Simulation summary

- transition state 1 in the aqueous-phase Ta–O scission of the Ta<sub>2</sub>O<sub>5</sub> model cluster TaO(OH)<sub>2</sub>-OTaO(OH)<sub>2</sub> by H<sub>3</sub>PO<sub>4</sub>, 4 further explicit waters, etchant at 1 mol/L, a path on which the metal first binds the new group; at this point: Ta-O forms: ωB97M-V/SMD//B3LYP-D4 WBI(Ta–O_leaving) 0.91, IAO atomic charge at the Ta centre 2.06 e, IAO atomic charge on the departing O atom -0.79 e, Wiberg bond index (WBI) for the incipient Ta–O bond 0.06
- second reaction intermediate (IM2) in the aqueous-phase Ta–O scission of the Ta<sub>2</sub>O<sub>5</sub> model cluster TaO(OH)<sub>2</sub>-OTaO(OH)<sub>2</sub> by HF, 4 further explicit waters, etchant at 1 mol/L, a path on which the metal first binds the new group; at this point: with the bond whole and a new group other than water on the metal: ωB97M-V/SMD//B3LYP-D4 WBI(Ta–O_leaving) 0.41, IAO atomic charge at the Ta centre 2.04 e, IAO atomic charge on the departing O atom -0.81 e, WBI(Ta–F, new bond) 0.59
- second transition state for cleavage of the Ta–O bond in the Ta<sub>2</sub>O<sub>5</sub> cluster model TaO(OH)<sub>2</sub>-OTaO(OH)<sub>2</sub> by H<sub>2</sub>PO<sub>4</sub>⁻ in water, 3 further explicit waters, etchant at 1 mol/L, a path on which the metal first binds the new group; at this point: H transfer: ωB97M-V/SMD//B3LYP-D4 WBI(Ta–O_leaving) 0.66